Crystal & Symmetry & Functional & Remark & Highest Γ-point phonon frequency [cm⁻¹] \\
\hline
cubic ScPdCuSn & F$\bar{4}$3m & HSE & without LO-TO splitting & 220 \\